| formula | symmetry | functional | volume per atom [Å^3/atom] |
|---|---|---|---|
| La₃CuO₄N | No. 12 | r2SCAN | 14.9 |